Calculated properties

## amorphous HfO2 with 6.7 OH per nm², reaction C4H11O3Si* + H2O → Si(nBu)(OH)3 + OH* at a full inhibitor layer of butyltrihydroxysilane (bound by Si(nBu)(OH)3 + OH* → SiC4H11O3* + H2O; 4.2 per nm²), 1.19 nm² cell
rev-vdW-DF2//r2SCAN+rVV10 results
remark: r2SCAN+rVV10 missed its lab check on layers' densities and losses; a higher saddle may lie on the way; a lower path may exist; one patch of a glass that a learned potential made; the reference surface relaxed to a lower form
transition-state energy relative to the adsorbed state: 1.03 eV
apparent barrier (transition state vs. separated reactants): 0.23 eV